Compound & System & Theory & E_vac − E_F [eV] \\
\hline
(311)-oriented L12 CrPt3 surface & film 3.5 angstroms in thickness & hybrid DFT (HSE06) & 4.8 \\